DFT results

According to SCAN, trigonal LiYCu2P2 in P-3m1, #164 has a density of states within about 0.4 eV of the Fermi energy of 0.072 states/eV per atom.
According to TM, a nanosheet of Po3Bi2 (two stacked monolayers, same orientation, polonium above deeper-lying polonium) has an ionization potential (IP) of 4.7 eV.